Simulation summary

Q: What does a collision-limit estimate on PBE0-D3(BJ) with Lindemann falloff give for the gas-phase reaction Al(N(CH3)2)2Cp → Al(N(CH3)2)Cp + N(CH3)2 (remark: not checked against measurements)?
A: The log10(k<sub>max</sub> / s⁻¹) at 300 °C in 100 Pa N<sub>2</sub>, with k<sub>max</sub> an upper bound on the rate constant is -10.2.

Task: estimate the transition-state theory on PBE0-D3(BJ) with Lindemann falloff result for the gas-phase reaction Al(iPr-amd)I2 → AlHI2 + CH3CH(CH3)NC(CH3)NC(CH3)CH3 (iPr-amd: N,N'-diisopropylacetamidinate) (remark: the same calculation in ωB97M-V missed its lab check on main-group rates; the saddle lies below the separated products; a bond opens before this saddle, over an unknown barrier).
Answer: log10(k<sub>max</sub> / s⁻¹) at 300 °C in 100 Pa N<sub>2</sub>, with k<sub>max</sub> an upper bound on the rate constant -8.7

Task: estimate the a collision-limit estimate on ωB97M-V//PBE0-D3(BJ) with Lindemann falloff result for the gas-phase reaction MoO2Br2 → MoOBr2 + O (remark: not checked against measurements; unsure, as CCSD(T) disagrees).
Answer: log10(k<sub>max</sub> / s⁻¹) at 300 °C in 100 Pa N<sub>2</sub>, with k<sub>max</sub> an upper bound on the rate constant -33.3

Q: What does a collision-limit estimate on PBE0-D3(BJ) with Lindemann falloff give for the gas-phase reaction SiCl4 → SiCl3 + Cl (remark: not checked against measurements)?
A: The log10(k<sub>max</sub> / s⁻¹) at 300 °C in 100 Pa N<sub>2</sub>, with k<sub>max</sub> an upper bound on the rate constant is -23.6.

Task: estimate the a collision-limit estimate on r2SCAN-D4//PBE0-D3(BJ) with Lindemann falloff result for the gas-phase reaction Al(N(CH3)2)2(iPr-amd) → Al(CH3CH(CH3)NC(CH3)NCHCH3)(N(CH3)2)2 + CH3 (iPr-amd: N,N'-diisopropylacetamidinate) (remark: not checked against measurements).
Answer: log10(k<sub>max</sub> / s⁻¹) at 300 °C in 100 Pa N<sub>2</sub>, with k<sub>max</sub> an upper bound on the rate constant -6.1

Q: What does a collision-limit estimate on ωB97M(2)//PBE0-D3(BJ) with Lindemann falloff give for the gas-phase reaction Ta(CH3)3Cl2 → Ta(CH3)2Cl2 + CH3 (remark: not checked against measurements)?
A: The log10(k<sub>max</sub> / s⁻¹) at 300 °C in 100 Pa N<sub>2</sub>, with k<sub>max</sub> an upper bound on the rate constant is -4.1.

Task: estimate the a collision-limit estimate on ωB97M-V//PBE0-D3(BJ) with Lindemann falloff result for the gas-phase reaction Ru(dmbd)(CO)3 → Ru(dmbd)(CO)2 + CO (dmbd: 2,3-dimethylbutadiene) (remark: not checked against measurements).
Answer: log10(k<sub>max</sub> / s⁻¹) at 300 °C in 100 Pa N<sub>2</sub>, with k<sub>max</sub> an upper bound on the rate constant 3.8

Task: estimate the a collision-limit estimate on ωB97M(2)//PBE0-D3(BJ) with Lindemann falloff result for the gas-phase reaction SiF2I2 → SiF2I + I (remark: not checked against measurements).
Answer: log10(k<sub>max</sub> / s⁻¹) at 300 °C in 100 Pa N<sub>2</sub>, with k<sub>max</sub> an upper bound on the rate constant -12.9

Task: estimate the a collision-limit estimate on PBE0-D3(BJ) with Lindemann falloff result for the gas-phase reaction SiCl2F2 → SiClF2 + Cl (remark: not checked against measurements).
Answer: log10(k<sub>max</sub> / s⁻¹) at 300 °C in 100 Pa N<sub>2</sub>, with k<sub>max</sub> an upper bound on the rate constant -26.1

Q: What does a collision-limit estimate on CCSD(T)//PBE0-D3(BJ) with Lindemann falloff give for the gas-phase reaction Ru(PF3)5 → Ru(PF3)4 + PF3 (remark: not checked against measurements)?
A: The log10(k<sub>max</sub> / s⁻¹) at 300 °C in 100 Pa N<sub>2</sub>, with k<sub>max</sub> an upper bound on the rate constant is 3.2.

Q: What does a collision-limit estimate on ωB97M(2)//PBE0-D3(BJ) with Lindemann falloff give for the gas-phase reaction AlH2(Me-amd) → AlH2 + Me-amd (Me-amd: N,N'-dimethylacetamidinate) (remark: not checked against measurements)?
A: The log10(k<sub>max</sub> / s⁻¹) at 300 °C in 100 Pa N<sub>2</sub>, with k<sub>max</sub> an upper bound on the rate constant is -27.2.

Task: estimate the a collision-limit estimate on r2SCAN-D4//PBE0-D3(BJ) with Lindemann falloff result for the gas-phase reaction Si(CH3)3(OCH(CH2N(CH3)2)(CH3)) → Si(CH3)3(OCHCH3) + CH3N(CH2)CH3 (remark: not checked against measurements).
Answer: log10(k<sub>max</sub> / s⁻¹) at 300 °C in 100 Pa N<sub>2</sub>, with k<sub>max</sub> an upper bound on the rate constant -4.2

Q: What does a collision-limit estimate on CCSD(T)//PBE0-D3(BJ) with Lindemann falloff give for the gas-phase reaction cyclo[C(C(CH2)(CH3))CHCHC(CH3)CHCH] → cyclo[C(C(CH2)2)CHCHC(CH3)CHCH] + H (remark: not checked against measurements; the program warned about an electronic state)?
A: The log10(k<sub>max</sub> / s⁻¹) at 300 °C in 100 Pa N<sub>2</sub>, with k<sub>max</sub> an upper bound on the rate constant is -17.7.

Q: What does a collision-limit estimate on ωB97M-V//PBE0-D3(BJ) with Lindemann falloff give for the gas-phase reaction RuOF → RuF + O (remark: not checked against measurements; unsure, as CCSD(T) disagrees; a ground state's spin is unsure; spin-orbit coupling is treated only roughly)?
A: The log10(k<sub>max</sub> / s⁻¹) at 300 °C in 100 Pa N<sub>2</sub>, with k<sub>max</sub> an upper bound on the rate constant is -34.9.

Q: What does transition-state theory on ωB97M(2)//PBE0-D3(BJ) with Lindemann falloff give for the gas-phase reaction Al(dmap)I2 → Al(CH3N(CH2)CH2CH(CH3)O)I + HI (dmap: 1-dimethylamino-2-propoxide) (remark: the same calculation in ωB97M-V missed its lab check on main-group rates; the saddle lies below the separated products; a bond opens before this saddle, over an unknown barrier)?
A: The log10(k<sub>max</sub> / s⁻¹) at 300 °C in 100 Pa N<sub>2</sub>, with k<sub>max</sub> an upper bound on the rate constant is -12.7.

Task: estimate the a collision-limit estimate on CCSD(T)//PBE0-D3(BJ) with Lindemann falloff result for the gas-phase reaction Al(C2H5)2(hfac) → Al(C2H5)2 + hfac (hfac: hexafluoroacetylacetonate) (remark: not checked against measurements).
Answer: log10(k<sub>max</sub> / s⁻¹) at 300 °C in 100 Pa N<sub>2</sub>, with k<sub>max</sub> an upper bound on the rate constant -31.3